[GGA-PBEsol] AgMg5Rh (P4/mmm), Pd_Rh, substituted fraction x = 1/4: substitution energy = -0.4 eV
[r2SCAN+D3(BJ)] cubic CaO3Si perovskite (Pm-3m), W_Ca, substituted fraction x = 1/8 (remark: doubtful: the run may have ended in a false, metastable or unconverged electronic or spin state): substitution energy = 11.8 eV
[SevenNet-0 (machine-learned potential)] Tl3TeO3F3 (R3), In substituting for Tl (next to 3 F and 3 O), 1 in 9: substitution energy = -0.3 eV
[r2SCAN+rVV10] As2CrCuSr (I-4m2), Zr_Sr, substituted fraction x = 1/5 (remark: doubtful: it includes the strain energy of another functional's geometry): substitution energy = 2.4 eV
[r²SCAN] Ge2IrPd3Si2 (Pm), Bi_Ge (site 1 of 2), substituted fraction x = 1/8: substitution energy = 1.6 eV
[HSE] GeS5Sc5 (C2/m), N_S (site 2 of 3), substituted fraction x = 1/20: substitution energy = 1.5 eV
[PET-OMat-S (machine-learned potential)] Y4Zn3Sn (R-3m), Er substituting for Y (next to 1 Sn, 6 Y and 7 Zn), 1 in 16: substitution energy = 0.1 eV
[HSE] GeHf3O8 (I-42m), Si_Ge, substituted fraction x = 1/4: substitution energy = -3.1 eV
[HSE] D022 Al3V (I4/mmm), As_V, substituted fraction x = 1/9: substitution energy = 3.6 eV
[vdW-DF2] anatase O2Ti (I41/amd), Rh_Ti, substituted fraction x = 1/10: substitution energy = 8.3 eV
[PET-OMat-S (machine-learned potential)] Ir2AgZn9 (P4/mmm), Al substituting for Zn (site 1 of 4), 1 in 36: substitution energy = 0.1 eV
[MS-PBEl] PtSbTe (P213), Bi_Pt, substituted fraction x = 1/8 (remark: doubtful: it includes the strain energy of another functional's geometry): substitution energy = 2.4 eV
[r²SCAN] Cr2MoO6V (R3), Sb_Cr (site 2 of 2), substituted fraction x = 1/8 (remark: doubtful: it includes the strain energy of another functional's geometry): substitution energy = 4.3 eV
[DFT-LDA] BeTi (Pm-3m), Zr_Ti, substituted fraction x = 1/32 (remark: doubtful: it includes the strain energy of another functional's geometry): substitution energy = 0.4 eV
[GGA-PBEsol] ordered Mg0.125Cd0.75Zn0.125Se (P-42m), Te_Se (next to 3 Cd and 1 Mg), substituted fraction x = 1/16: substitution energy = 0.6 eV
[GGA-PBEsol] ZnAl2Te4 (P-42m), In substituting for Al, 1 in 8: substitution energy = 0.3 eV
[GGA-PBEsol] Zr5Ni4Al (P4/m), Nb substituting for Zr (4-fold site), 1 in 15: substitution energy = 0.7 eV
[BEEF-vdW] C2P2Ti3V (P3m1), Nb_V, substituted fraction x = 1/4 (remark: doubtful: it includes the strain energy of another functional's geometry): substitution energy = -0.2 eV
[GGA-PBEsol] Cu3S4V (I-42m), Ti_V, substituted fraction x = 1/4: substitution energy = -0.9 eV
[r2SCAN+SOC] Nb5Si3 (Fmmm), Hf_Nb (4-fold site), substituted fraction x = 1/20: substitution energy = -0.1 eV
[r2SCAN+D3(BJ)] Au2F8Mg (C2/m), Cl_F (site 1 of 3), substituted fraction x = 1/24: substitution energy = 1.7 eV
[HSE] ordered W0.75Mo0.25S0.75Te1.25 (P1), Cl_S (site 3 of 3), substituted fraction x = 1/6 (remark: doubtful: it includes the strain energy of another functional's geometry): substitution energy = 1.4 eV
[SevenNet-l3i5 (machine-learned potential)] Al6FeZn2 (P31m), Mg_Zn, substituted fraction x = 1/12: substitution energy = 0.6 eV
[GGA-PBEsol] GaMn2Zn5 (Pbam), Hg_Ga, substituted fraction x = 1/4: substitution energy = 1.0 eV